Simulation summary

[DFT (PBEsol)] triclinic GaHg2CuTe3S (P1): Voigt–Reuss–Hill shear modulus = 19.73 GPa, E_VRH = 52.57 GPa, highest phonon frequency at q = 0 for the cell used in the calculation = 312.4 cm^-1, energy relative to the composition-weighted average of CuHg2GaTe4 and CuHg2GaS4 in their I-4 forms = 16.46 meV/atom, VRH Poisson's ratio = 0.332, longitudinal sound speed in the polycrystalline material = 3.334 km s⁻¹